Q: What does r2SCAN give for Mo4N3 (space group P63/mmc, hexagonal)?
A: The bulk modulus B is 350 GPa.

Task: estimate the r2SCAN result for Sc3Zr2Si3 (space group P63/mcm).
Answer: volume per atom 19.6 Å³ per atom

Task: estimate the PBEsol result for Nb8Ni2PdSb4 (space group I-42m, tetragonal).
Answer: E_f -0.33 eV/atom

Q: What does r²SCAN+rVV10 give for Ti2Zn2In (space group Cmmm, orthorhombic) (remark: the magnetic order is undecided)?
A: The net magnetic moment μ is 0.00 μB/atom.